DFT results

1. orthorhombic TiSi3O8 in C222, no. 21: r2SCAN meta-GGA (remark: doubtful: it includes the strain energy of another functional's geometry) energy of mixing from TiO2 and SiO2 in the I41/amd structure 57.09 meV/atom